[r2SCAN+rVV10 with HSE06 band edges] Fm-3m Pd(111) on I41/amd LuVO4(100), fit 2 (remark: this method failed a lab check: a barrier's change between two metals on one substrate): Schottky barrier Φ_n = 0.840 eV, Schottky barrier Φ_p = 3.58 eV